## GaN(0001) with F at three quarters of a monolayer relative to top Ga, after HF adsorption of 3.8 per nm², periodic surface cell, 1.05 nm² in area
r2SCAN+rVV10 results
remark: a rebuilt layer, which a real surface needn't reach; the polar slab has an unscreened field
average Bader charge on added H atoms coordinated to 1 N: 0.48 e
mean H-N bond length for added hydrogen bonded to 1 N: 1.022 angstrom